When ordered Na0.5Li0.5CaAs0.5P0.5 [Pmm2, No. 25] ((1,1) superlattice) is calculated with LDA (remark: doubtful), the mh* (harmonic average over directions) is 2.609 m0.